Computed values

Task: estimate the r²SCAN result for Ba2CrWO6 (No. 139).
Answer: largest atomic moment 2.95 μB, magnetisation 0.00 T and lead of parallel spins over the best other order -39 meV per magnetic atom

Task: estimate the r2SCAN+U result for CaMnO(AsO4) (No. 15).
Answer: largest atomic moment 3.28 μB, magnetisation 0.00 T and lead of parallel spins over the best other order -3 meV per magnetic atom

Q: What does r2SCAN+rVV10 give for K2ReI2Cl4 (I4/mmm)?
A: The largest atomic moment is 1.81 μB, the magnetisation is 0.00 T and the lead of parallel spins over the best other order is -21.2 meV per magnetic atom.

Q: What does PBE give for GdIrSi (Pnma)?
A: The largest atomic moment is 6.97 μB, the magnetisation is 0.00 T, the size of the spin polarisation at Fermi level is 0.0 % and the lead of parallel spins over the best other order is -3 meV per magnetic atom.

Q: What does PBE give for VOF (P21/c)?
A: The largest atomic moment is 1.63 μB, the magnetisation is 0.71 T, the size of the spin polarisation at Fermi level is 100 % and the lead of parallel spins over the best other order is 12 meV per magnetic atom.

Q: What does r²SCAN give for Fe3Zn (No. 194)?
A: The largest atomic moment is 2.74 μB, the magnetisation is 1.86 T, the size of the spin polarisation at Fermi level is 68 % and the lead of parallel spins over the best other order is 59 meV per magnetic atom.

Task: estimate the r2SCAN+rVV10 result for olivine-type Mn2SiSe4.
Answer: largest atomic moment 4.39 μB, magnetisation 0.00 T and lead of parallel spins over the best other order -63 meV per magnetic atom

Q: What does r²SCAN give for Ba4ZnRuO8 (C2/m)?
A: The largest atomic moment is 1.35 μB, the magnetisation is 0.00 T, the size of the spin polarisation at Fermi level is 0.0 % and the lead of parallel spins over the best other order is -33 meV per magnetic atom.

Q: What does r2SCAN+U give for FrFeF3 (No. 5)?
A: The largest atomic moment is 3.44 μB, the magnetisation is 0.00 T and the lead of parallel spins over the best other order is -8 meV per magnetic atom.

Task: estimate the r²SCAN result for EuSbO4 (P2/c).
Answer: largest atomic moment 5.93 μB

Q: What does r2SCAN+rVV10 give for TaBr2F2 (Pc)?
A: The largest atomic moment is 0.32 μB, the magnetisation is 0.09 T and the lead of parallel spins over the best other order is 4 meV per magnetic atom.

Experiment gives KFeS2 (C2/c) an ordered moment of 2.43 μB (for Fe, moment 13 deg from chain axis).
Task: estimate the PBE result for KFeS2 (No. 15).
Answer: largest atomic moment 3.51 μB and magnetisation 0.52 T

Task: estimate the r²SCAN result for Li2Fe5S8 (No. 1).
Answer: largest atomic moment 3.41 μB, magnetisation 0.15 T and lead of parallel spins over the best other order -451 meV per magnetic atom

Q: What does r2SCAN+U give for NiCrO(AsO4) (No. 15)?
A: The largest atomic moment is 2.44 μB, the magnetisation is 0.13 T and the lead of parallel spins over the best other order is -14.1 meV per magnetic atom.

Q: What does PBE give for Ag3NiTeF3 (P6322)?
A: The largest atomic moment is 1.63 μB, the magnetisation is 0.16 T and the lead of parallel spins over the best other order is 0.0 meV per magnetic atom.

Task: estimate the r²SCAN result for GdO(OH) (No. 129).
Answer: largest atomic moment 6.87 μB, magnetisation 0.00 T and lead of parallel spins over the best other order -2 meV per magnetic atom